At the DFT (PBE) level, a (100) film of Mn2AlSb (about 10 Å thick (on the ordered crystal's own axes)) shows a unit-cell edge length a of 4.944 Å, a lattice constant b of 4.992 Å, a nearest-neighbor distance averaged over all atoms of 2.557 Å and a thickness t measured between outermost atomic centres of 8.871 Å.